| compound | symmetry | case | method | remark | result |
|---|---|---|---|---|---|
| Si vacancy with added H near the interface of SiO2 on 4H-SiC(11-20) | - | Δz = 2.3 Å into 4H-SiC from interface 1 | DFT-HSE06 | one site in one model | total spin magnetisation in charge state -3 0.00 Bohr magnetons; distance from the H atom to its nearest bonded neighbor, C, in the -3 charge state 1.104 Å; q$_{IAO}$(H), charge state -3 0.24 e |
| amorphous In-Zn oxide (In:Zn = 5:1) | - | 13 O atoms (those within 4 Å of the defect) at an O vacancy holding one H (charge +1; as H on metal; the missing O was bonded to 2 In and 1 Zn; nearest metals Zn at 1.9 Å, In at 2.2 Å, In at 2.5 Å, Zn at 3.2 Å and In at 3.2 Å) | DFT-r2SCAN | not checked against measurements; a learned potential made the glass; without the cell's charged background, about 0.2 eV higher per unit of positive charge | mean O 1s ΔBE (initial state, same atoms, defective minus defect-free) 0.10 eV |
| SiO$_2$/Si(001) structure after nitridation | - | Si atom (bonded to 2 N at 1.71 to 1.72 Å and 2 Si at 2.32 to 2.37 Å; bonded to the added N; 1.3 Å into the Si from the interface) at a regular Si-Si bond with added N (charge -1; 1.0 Å into the Si from the interface) in a stack | r²SCAN ΔSCF on HSE06 geometries | atoms' shifts narrowly missed their lab check; one small model of the interface; the frozen core made Si's shifts 12% too large in test molecules | E$_B$(Si 2p, with defect) − E$_B$(Si 2p, same atom without defect) -0.54 eV |
| In-Ga-Zn oxide (amorphous, 3:2:1 metal atomic ratio) | - | Zn atom (bonded to 4 O; to 5 O without the defect; 3.66 Å from the defect) at an O vacancy holding one H (charge +1; as H on metal; the missing O was bonded to 1 In, 2 Ga and 1 Zn; nearest metals Ga at 1.8 Å, In at 2.0 Å, Ga at 2.6 Å, Zn at 3.1 Å and Ga at 3.2 Å) | DFT-r2SCAN | not checked against measurements; a learned potential made the glass; without the cell's charged background, about 0.2 eV higher per unit of positive charge; with the core hole its sign may differ | initial-state Zn 1s core-level binding energy shift relative to the Zn average in the defect-free film 0.53 eV; initial-state ΔBE(Zn 1s) vs. the same atom without the defect 0.39 eV |
| AbC CaB-stacked PtSSe on SnS$_2$, with PtSSe ordered Se-Pt-S from the bottom | - | stacking listed bottom to top, anions in uppercase, layers strained to a common in-plane lattice constant | optB86b-vdW | not checked against measurements; sensitive to the choice of valence shells | total energy relative to the AbC AbC-stacked bilayer 87.12 meV per unit cell; interlayer separation measured between the facing planes of atoms 3.710 Å |
| HfZrO4 | P21 | Pt on Zr's site, an ordered alloy | DD-RSH-CAM | spin-orbit coupling matters here, and is left out; less sure for a partly filled d or f shell; a charge may not be stable | (0/-) defect level above the top of the valence band 3.39 eV; (0/-) defect level below the bottom of the conduction band 3.33 eV; (-/2-) defect level above the top of the valence band 3.62 eV; (-/2-) defect level below the bottom of the conduction band 3.10 eV |
| 4H-SiC | P63mc | Mg on Si's site next to vanadium (V, which isn't a vacancy) on Si's site, 4H polytype, charge -1, Cs symmetry, local vibrational mode: the highest of 5, mostly of atoms other than the defect's Mg | DFT-r2SCAN | the structure may be metastable in r2SCAN; may lie within the host's longitudinal optical band | greater of the fractional contributions to the mode kinetic energy from the 2 C neighbours 2.07 Å away from the Mg of the defect 0.31; fraction of the mode's kinetic energy on a C atom 2.07 Å from the defect's Mg atom (smaller fraction of 2 such atoms) 0.28 |
| cubic diamond (C) | - | Zn$_{C}$, total magnetic moment 3 μB for q = +1 and 2 μB for q = 0 | DD-r²SCAN | the spin is unsure | ΔQ (+1/0) 0.60 amu^½ Å; maximum displacement of any atom between the q = +1 and q = 0 geometries 0.05 Å |
| H transfer from adsorbed SiH$_2$F to the Ni/Si-terminated NiSi(010) surface (unit cell with b < a < c) to give SiHF* and H* | - | - | optB88-vdW//rev-vdW-DF2 | the same calculation in rev-vdW-DF2 missed its lab check; a bond is so stretched that an adsorbate may be little more than its pieces; the saddle has no imaginary mode on a rigid slab; the barrier may be too low, as DFT didn't follow the whole path | activation barrier relative to the adsorbed reactant 0.09 eV |
| ZrSSe (Se-Zr-S from the bottom) on ZrSe$_2$ bilayer with the ZrSe$_2$ layer on AbC and the ZrSSe layer on BcA sites | - | stacking listed bottom to top, anions in uppercase, layers strained to a common in-plane lattice constant | DFT (LDA) | not checked against measurements; rough, as the gap is nearly or fully closed | total energy relative to the AbC AbC-stacked bilayer 55.85 meV per unit cell; interlayer separation measured between the facing planes of atoms 3.040 Å; out-of-plane potential difference (top minus bottom, in vacuum) 62.8 mV; interlayer shear frequency ω$_S$ in the rigid-layer model 7.9 1/cm; rigid-layer breathing mode frequency 34.1 1/cm |
| FE PbTiO$_3$ (tetragonal, P4mm, (001) orientation) between the Ru-terminated faces of two RuAl(001) electrodes shorted together | - | 16 cation layers, TiO$_2$ below, PbO above, CsCl-type RuAl lattice-matched to the film, abrupt interfaces, monodomain, polarization oriented toward the top interface | LDA on r²SCAN+rVV10 geometries | not checked against measurements; the electrode is strained by up to 8.0% | normal component of the electric field within the film (negative if directed against the polarisation) -0.6 MV/cm |
| OH/NH-terminated β-Si$_3$N$_4$(0001) with 6.0 OH nm⁻² and 6.0 NH nm⁻² | - | C atom (bonded to 2 H, C and Al; C-C 1.54 Å, C-Al 1.97 Å; one of 2 alike) of intact adsorbed AlEt3, adsorption density 0.67 nm⁻² | HSE06 ΔSCF on r²SCAN+rVV10 geometries | its lab check passed, but had no case like this; the surface is metastable, as it has a lower form | C 1s BE (vs. E$_{vac}$ of the adsorbate-free surface, one-point calibration to experiment) 288.21 eV |
| interstitial Ta impurity in hydrogenated silicon carbonitride dielectric (amorphous SiCN:H, [H] = 39 at.%) | - | charge state +2, E$_F$ at midgap, averaged over the lowest-energy site of each cell | DFT-r2SCAN | not checked against measurements; the glass is a bond-switching model; the glass settled further in some cells | E$_{sol}$ (ref. bulk Ta) 4.07 eV; dissolution energy with respect to a free Ta atom -3.85 eV |
| nonpolar o-phase (Pbcn) ZrO$_2$ (010) film with 6 layers of metal ions and vacuum on both sides | - | Miller indices referred to a 5.0 × 5.6 × 5.2 Å cell, 2 H$_2$O adsorbed per 26 Å² surface cell on each side | r²SCAN+rVV10 | not checked against measurements; the Pbcn crystal isn't quite a minimum; it may have no barrier to the lower form; only metastable | mean Bader charge of the cations in cation layer 1, counted inward from the surface and averaged over the two faces 2.69 e; mean Bader charge of the cations in cation layer 2, counted inward from the surface and averaged over the two faces 2.69 e; mean Bader charge of the cations in cation layer 3, counted inward from the surface and averaged over the two faces 2.69 e |
| amorphous In-Ga-Zn oxide (In:Ga:Zn = 5:1:3) | - | O atom (bonded to 3 In and 1 Zn; 3.70 Å from the defect) at an O vacancy holding one H (charge -1; as H on metal; the missing O was bonded to 4 In; nearest metals In at 1.8 Å, In at 1.9 Å, In at 2.1 Å, In at 2.8 Å and Ga at 3.7 Å) | HSE06 on r²SCAN geometries | such values missed their lab check; a learned potential made the glass; it may ionize in a larger cell; metals trap two of the electrons, and in HSE06 such forms are almost never as stable as charge +1 | C_Q(¹⁷O) -1.04 MHz |
| α-cristobalite SiO$_2$(101) with 4.9 Q³ silanols/nm² | - | C atom (in C5H5O3Ru; bonded to H, 2 C and Ru; one of 3 alike) of the adsorbed product of the step O-Ru(C5H5)* + O3 → O-Ru(C5H5O3)* (earlier: RuCp2 binds at O-H and loses Cp as CpH), adsorption density 0.61 nm⁻² | HSE06 ΔSCF on r²SCAN+rVV10 geometries | not checked against measurements; the product may have lower forms | core-level C 1s binding-energy shift (relative to C bonded to H, 2 C and Ru in gaseous RuCp2) 0.23 eV |